{"formula": "amorphous gallium zinc oxide with an atomic Ga:Zn ratio of 2:1", "case": "O atom (of those within 4 Å) whose 1s level changes most at an O vacancy (charge +2)", "xc": "r²SCAN", "remark": "such values missed their lab check; a learned potential made the glass; some sites include a lasting rearrangement of the glass", "mean magnitude of the ¹⁷O quadrupolar coupling constant C_Q over 34 sites [MHz]": 4.98, "¹⁷O NMR quadrupolar coupling magnitude abs(C_Q), lowest of 34 sites [MHz]": 2.27, "max abs(C_Q) of ¹⁷O over 34 sites [MHz]": 7.31, "standard deviation (1σ) of the magnitude of the ¹⁷O quadrupolar coupling constant C_Q over 34 sites [MHz]": 1.28, "site-averaged magnitude of C_Q for ¹⁷O coordinated to 2 Ga and 1 Zn (14 sites) [MHz]": 5.30, "site-averaged magnitude of C_Q for ¹⁷O coordinated to 2 Ga and 2 Zn (3 sites) [MHz]": 2.62}
{"formula": "Hf(NEtMe)4 adsorbed on bare rutile SnO2(110)", "case": "molecular adsorption, coverage 0.58 nm⁻²", "xc": "r²SCAN+rVV10", "remark": "partly dissociated, with a bond stretched by over 18%; at best metastable, as a reacted form is lower in r2SCAN+rVV10", "shortest Hf(adsorbate)-O(surface) bond length [Å]": 2.10, "shortest N(adsorbate)-Sn(surface) bond length [Å]": 2.25, "largest change in hafnium-nitrogen bond length on adsorption [Å]": 0.465, "largest change in carbon-hydrogen bond length on adsorption [Å]": 0.097, "largest change in carbon-nitrogen bond length on adsorption [Å]": -0.056}
{"formula": "(111) face of bare rhodium", "case": "ordered monolayer of the thiol C6H5F9S (R-SH → RS* + ½ H2, R = 1H,1H,2H,2H-perfluorohexyl)", "xc": "rev-vdW-DF2", "remark": "this kind of calculation missed its lab check", "SAM packing density with the lowest energy per adsorbate (2.3 vs 2.68 vs 3.22) [molecules/nm²]": 2.68}
{"formula": "amorphous indium gallium oxide with an atomic In:Ga ratio of 3:1", "case": "O atom (bonded to 4 In; 2.99 Å from the defect) at interstitial H (charge +1; as a hydroxyl; nearest metals In at 2.4 Å, In at 2.6 Å, Ga at 2.8 Å, In at 2.8 Å and In at 3.0 Å)", "xc": "LAK on r²SCAN geometries", "remark": "such values missed their lab check; a learned potential made the glass; includes a lasting rearrangement of the glass", "¹⁷O quadrupolar coupling constant C_Q [MHz]": 1.75}
{"formula": "wurtzite AlN", "sg": "P63mc", "case": "C on N's site next to Mg on Al's site, charge +1, spin 1/2, about C1 symmetry, nucleus: Al with 4 N at 1.87 to 1.99 Å, 3.0 Å from the atom with the most spin", "xc": "r²SCAN on HSE06 geometries", "remark": "this charge is never the stable one", "²⁷Al quadrupolar coupling constant [MHz]": 8.79, "spin density integrated over the atom's Voronoi cell [electrons]": 0.011}
{"formula": "hexagonal lanthana", "case": "yttrium–yttrium complex (YLa–YLa), ground-state structure at each charge state q", "xc": "HSE", "remark": "not checked against measurements", "defect relaxation volume in charge state -1 at E_F = E_VBM [Å³]": -10.9, "relaxation volume ΔV_rel of the -1 charge state, Fermi energy at the conduction band edge [Å³]": -11.8}
{"formula": "F-terminated Si(100)-(2×1) (one F per dimer atom)", "case": "C atom (bonded to 3 H and N; C-N 1.47 Å; one of 2 alike) of intact adsorbed ZrCp(NMe2)3, adsorbed at an areal density of 0.85/nm²", "xc": "r²SCAN+rVV10", "remark": "at best metastable, as a reacted form is lower", "minimum C–H bond length [Å]": 1.08, "distance from C to its farthest bonded H neighbor [Å]": 1.10, "height above the topmost non-hydrogen atom of the adsorbate-free surface [Å]": 0.1}
{"formula": "activated complex through which HI oxidatively adds to Co(CH2CHCH2)(CO)2 in the gas phase to yield CoH(CH2CHCH2)I(CO)2", "case": "singlet pathway, elementary step 2 of 2", "xc": "ωB97X-D3(BJ)", "I-H internuclear distance for the bond broken in going from reactants to products [Å]": 1.93, "Mayer bond index of the I-H bond that the reaction cleaves": 0.41, "Co–I distance (bond formed in the reaction) [Å]": 2.57, "MBO(Co–I) for the bond formed during the reaction": 0.66, "Co–H distance (bond formed in the reaction) [Å]": 1.52, "MBO(Co–H) for the bond formed during the reaction": 0.49}
{"formula": "single interstitial In atom in a-Ru46W28N26", "case": "relaxed from the largest voids, site-averaged", "xc": "PBEsol on r²SCAN geometries", "remark": "the same calculation in r2SCAN missed its lab check; a learned potential made the glass; other atoms move most in some hops; an estimate, as the glass settled further at some sites; single hops understate the barrier to diffusion", "solution energy at the saddle point of the lowest-barrier hop, relative to bulk In [eV]": 3.02}
{"formula": "clean InAs (110) facet", "case": "reaction Te (adatom) + As (top layer) → Te (top layer) + As (adatom) (an adatom's exchange into the top layer), lateral cell area of 1.57 nm²", "xc": "transition-state theory on RPBE//r²SCAN+rVV10", "remark": "not checked against measurements; this method's largest rise lies between other states", "log₁₀ of the first-order rate constant for barrier crossing at 400 °C, in s⁻¹": 8.7, "log₁₀ of the first-order rate constant for barrier crossing at 550 °C, in s⁻¹": 9.4, "log₁₀ of the first-order rate constant for barrier crossing at 700 °C, in s⁻¹": 9.9}
{"formula": "Zr-on-Si substitution near the interface between an orthorhombic Hf0.5Zr0.5O2(100) overlayer and amorphous SiO2", "case": "1.5 Å into the amorphous SiO2 from interface 1, at a site bonded to 4 O, Fermi level at the VBM of orthorhombic Hf0.5Zr0.5O2, against hcp Zr and Si", "xc": "r²SCAN", "remark": "one site in one model; not checked against measurements", "formation energy (q = 0) [eV]": -1.15, "formation energy (q = -1) [eV]": 3.41}
{"formula": "β-Ga2O3", "sg": "C2/m", "case": "In on Ga's site next to Li on Ga's site, charge -1, spin 1/2, on the Ga site with 4 O at a mean 1.84 Å and the Ga site with 6 O at a mean 2.00 Å, about C1 symmetry, nucleus: O with 2 Ga at 1.78 to 1.84 Å and 1 Li at 1.83 Å, 2.77 Å from the atom with the most spin", "xc": "HSE", "isotropic hyperfine parameter a for ¹⁷O [MHz]": -8.39, "A_dip(¹⁷O) (A∥ = A_iso + 2A_dip) [MHz]": -8.13, "quadrupolar coupling constant χ of oxygen-17 [MHz]": -5.59, "EFG asymmetry (V_xx − V_yy)/V_zz": 0.66, "spin density integrated over the atom's Voronoi cell [electrons]": 0.046, "spin-up minus spin-down s occupation in the atom's PAW sphere [electrons]": 0.001}
{"formula": "SiHI2 adsorbed on Si-terminated CoSi2(111) precovered with 2.7 Me-amd per nm²", "case": "1.49 nm² cell, Me-amd: N,N'-dimethylacetamidinate", "xc": "RPBE//rev-vdW-DF2", "remark": "the same calculation in rev-vdW-DF2 missed its lab check on clean surfaces; the layer rearranges into a higher form than its reference, and a lower one may exist; an adsorbed state may be short-lived; the layer has a lower arrangement that the search missed; the clean surface's cell may differ in width", "adsorption energy difference from the bare surface (positive if weaker) [eV]": 1.02}
{"formula": "4H-silicon carbide", "case": "carbon–magnesium complex (CSi–MgSi), 4H polytype, charge +1, Cs symmetry, local vibrational mode: the 3rd highest of 4, mostly of atoms other than the defect's C, in a phonon gap", "xc": "r²SCAN", "remark": "the ground state's spin is unsure", "fractional contribution to the mode's kinetic energy from one C neighbor 1.56 Å from the defect C (top contributor of 2 such neighbors)": 0.38, "kinetic energy distribution (KED) fraction of the mode for C at 1.56 Å from the defect C (lower-share atom of 2)": 0.37, "kinetic energy distribution (KED) fraction for the C atom in the defect": 0.02}
{"formula": "hydroxylated (0001) surface of α-Al2O3 with a bridging OH density of 15.3 nm⁻²", "case": "surface O atom (bonded to H and 2 Al, and to In of the adsorbate; donating 2 H bonds to O; 0.2 Å above the adsorbate-free surface's top heavy atom) beside intact adsorbed In(acac)3, adsorbed at an areal density of 0.73/nm²", "xc": "r²SCAN+rVV10", "O–H bond length [Å]": 0.99, "minimum O–Al bond length [Å]": 1.90, "distance from O to its farthest bonded Al neighbor [Å]": 2.16, "interatomic distance of the O-In bond (substrate to adsorbate) [Å]": 2.22, "H···O length of the shortest donated hydrogen bond [Å]": 2.04}
{"formula": "a-InGaZnO (In:Ga:Zn = 3:1:1)", "case": "In atom (bonded to 6 O; to 5 O without the defect; 2.63 Å from the defect) at interstitial H (charge -1; as a hydroxyl; nearest metals In at 2.6 Å, Zn at 2.8 Å, In at 2.8 Å, In at 2.9 Å and In at 3.0 Å)", "xc": "r²SCAN", "remark": "such values missed their lab check, which had only other elements; a learned potential made the glass; it may ionize in a larger cell; metals trap two of the electrons, and in HSE06 such forms are almost never as stable as charge +1; includes a lasting rearrangement of the glass", "¹¹⁵In NMR quadrupolar coupling parameter C_Q [MHz]": -247, "electric-field-gradient (EFG) asymmetry η": 0.65}
{"formula": "α-quartz SiO2(10-10) with 7.6 vicinal silanols per nm²", "case": "etch step (*O)3SiF + HF(g) → (*O)2SiF2 + *OH (HF breaking the Si-O back bond, with a neighbouring group of the surface as the proton's relay), 1.31 nm² cell", "xc": "r²SCAN+rVV10", "Si-F distance at the transition state (a bond that the reaction forms) [Å]": 1.88, "O-H distance at the TS (shorter of the two bonds formed) [Å]": 1.03, "O-H distance at the TS (longer of the two bonds formed) [Å]": 1.78, "scissile F–H bond length in the transition structure [Å]": 1.56, "scissile O–H bond length in the transition structure [Å]": 1.00, "scissile Si–O bond length in the transition structure [Å]": 1.70}
{"formula": "a free-standing (110) film of 10 cation layers cut from rock salt (Fm-3m) GaN", "case": "2×2 cell, with 3 H2O taken up on each face per 50 Å² cell", "xc": "r²SCAN+rVV10", "remark": "not checked against measurements; the film's outer layers changed phase", "effective coordination number (ECN) in cation layer 1 from the surface, top and bottom averaged": 4.0, "effective coordination number (ECN) in cation layer 2 from the surface, top and bottom averaged": 4.2, "effective coordination number (ECN) in cation layer 3 from the surface, top and bottom averaged": 5.6, "effective coordination number (ECN) in cation layer 4 from the surface, top and bottom averaged": 5.9, "effective coordination number (ECN) in cation layer 5 from the surface, top and bottom averaged": 6.0}
{"formula": "AlCl3* → AlCl2* + Cl* over Al-terminated Al3Ta(110) in the presence of 8.6 CH3O per nm²", "case": "lateral cell area: 1.4 nm²", "xc": "harmonic transition-state theory on RPBE//rev-vdW-DF2", "remark": "the saddle has no imaginary mode on a rigid slab; the surface itself rearranges; counts from the reactant's rearranged layer; the top may be too high, as its layer is in a higher form than the reactant's; may be too fast, as any rise to the separated fragments isn't counted", "log₁₀ of the reaction probability per gas-surface collision at 300 °C, without blocking by the layer": -37.0}
{"formula": "product complex of the gas-phase protolysis Ni(CH2CHCH2)Cp + HBr → Ni(CH2CHCH2)Br + CpH", "case": "in the singlet electronic state", "xc": "ωB97M-V//ωB97X-D3(BJ)", "remark": "not checked against measurements", "ΔH_298 with respect to the isolated reactants [kJ mol⁻¹]": -55.8}
{"formula": "O_i at the a-SiO2/a-InGaZnO4 interface (model no. 2)", "case": "site in a-SiO2 at 0.4 Å from interface no. 2, bound to 2 O in the +2 state and to 1 Si plus 2 Zn in the -2 state", "xc": "HISS", "remark": "one site in one model; the same calculation in HSE06 missed its lab check", "effective U for charge state +1 [eV]": -0.01}
{"formula": "thermal ALD of Co on Co(0001) from CoCp2, then N2O", "case": "doses: 10 Pa for 2 s then 100 Pa for 10 s, with 5 s purges", "xc": "a mean-field microkinetic model on rev-vdW-DF2 (worse than guessing on published processes)", "remark": "this model missed its lab check; may miss an oxide, with no Hubbard U; the model has no sink for the precursor's carbon, so any that stays limits growth; saturation is unsure, as dense layers rebuild the surface; rests on which adsorbates are assumed to crowd each other; the precursor may go on decomposing, so the real window may end far lower; the film may be impure", "ALD window start temperature (temperature scan 50 to 400 °C) [°C]": 275}
{"formula": "gaseous MoO2Cl2(NHMe2)", "case": "name: dichloro(dimethylamine)dioxomolybdenum", "xc": "G0W0@ωB97X-D3(BJ)//ωB97X-D3(BJ)", "remark": "not checked against measurements", "electron binding energy of occupied level 1, numbered downward from the highest with degenerate levels taken together [eV]": 10.8, "electron binding energy of occupied level 2, numbered downward from the highest with degenerate levels taken together [eV]": 11.1, "electron binding energy of occupied level 3, numbered downward from the highest with degenerate levels taken together [eV]": 11.6, "electron binding energy of occupied level 4, numbered downward from the highest with degenerate levels taken together [eV]": 11.8, "electron binding energy of occupied level 5, numbered downward from the highest with degenerate levels taken together [eV]": 11.9, "electron binding energy of occupied level 6, numbered downward from the highest with degenerate levels taken together [eV]": 12.3}
{"formula": "Ag diffusion along the coincidence interface of Cu(111) with N-terminated wurtzite AlN(000-1)", "case": "matched at 13:9 surface cells, rotated by 13.9°, AlN strained by -2.2% and -2.2%", "xc": "GGA-PBEsol", "remark": "the same calculation in r2SCAN missed its lab check; an idealized interface; the cell's two interfaces act on each other across the thin layer", "activation energy for diffusion along [-101] (including any defect formation energy) [eV]": 0.91, "activation energy for diffusion along [1-21] (including any defect formation energy) [eV]": 0.91, "activation energy in the easiest direction minus the bulk value [eV]": -1.01, "effective boundary activation energy with segregation, Q_gb + E_seg, minus the bulk activation energy (lowest-Q direction) [eV]": -1.43}